Calculated properties

With PBEsol+DMFT, we obtain for tetragonal FePd8 (I4/mmm, No. 139) a highest long-lived on-site d-electron moment in the paramagnetic (PM) phase of 3.092 μB and a max. instantaneous d moment of 3.189 μB.
Calculations on tetragonal V5Ru2Fe(100) (I4/mmm, No. 139) (10.3 Å slab) with PBEsol yield a WF of 4.80 eV.
With r²SCAN+SOC, we obtain for cubic MgLa2Al(110) (Fm-3m, No. 225) (10.8 Å slab) a WF of 3.04 eV.
Calculations on orthorhombic NbVMo3(001) (Cmcm, No. 63) (8.8 Å slab) with r2SCAN yield an average nearest-neighbor distance ⟨dNN⟩ of 2.615 Å, a vertical distance between the film's topmost and bottommost nuclei of 6.793 Å and a smallest interatomic separation of 2.530 Å.
Calculations on cubic Fe(001) (Fm-3m, No. 225) (3.4 Å slab) with PET-OMat-S (machine-learned potential) yield a surface energy per unit area of 2.37 J m-2. As measured, Fe (δ, Im-3m) has a mean surface energy of 1.91 J/m² (at melting point, in argon, zero creep).
Calculations on a (10-10)-cut slab of InBiO2 (approximately 9 Å thick, indexed in the unit cell of the ordered structure) with v2-sregTM yield an electronic DOS in a window of about ±0.2 eV centered on the Fermi energy of 0.184 states/eV per atom.
Calculations on tetragonal Ti2WNi (P4/mmm, No. 123) with EAM (force field) yield an elastic stiffness constant C44 of 97.13 GPa, a Hill-averaged Poisson ratio of 0.324, a longitudinal wave velocity of the polycrystalline aggregate of 5.259 km s⁻¹, a transverse sound velocity vt of the polycrystalline aggregate of 2.683 km s⁻¹ and an elastic Debye temperature θD of 358.3 K.
Calculations on triclinic Fe4P2O11 (P-1, No. 2) with PBEsol (remark: not the ground state) yield an electronic DOS in a window of about ±0.4 eV centered on the Fermi energy of 0.490 states/eV per atom, an electron spin polarization in an energy window around EF of -51.80 % and a largest on-site spin moment of 3.976 μB.
Calculations on orthorhombic SrPb2F6(001) (Immm, No. 71) (6.2 Å slab) with HLE16 yield a calculated Eg (direct) of 6.123 eV.
With PBEsol, we obtain for tetragonal ZnIn2SnSb4(100) (I-42m, No. 121) (9.6 Å slab) a calculated Eg (direct) of 0.342 eV.
Calculations on a neutral vacancy on the Cu sublattice (V_{Cu}) in orthorhombic CuGaSiO4 (I2_12_12_1, No. 24) (28 atoms per supercell) with r2SCAN (remark: doubtful) yield a largest on-site spin moment of 0.308 μB.
Calculations on orthorhombic AgTlS(010) (Pnma, No. 62) (8.7 Å slab) with PBEsol yield a surface energy per unit area of 0.42 J m-2.